Computed values

- CuAu-ordered copper indium telluride: r2SCAN+rVV10 formation energy -0.3 eV atom⁻¹; vs experiment: CuInTe2 (I-42d): formation enthalpy = -107.1 kJ/mol
- RbDyZnTe3 (Cmcm): r2SCAN+rVV10 and r2SCAN band center of the strongest IR absorption 106 1/cm, infrared intensity IIR of the strongest IR-active phonon 241 km/mol, total intensity of the IR-active modes 801 km/mol, highest LO frequency of the IR-active modes 196 1/cm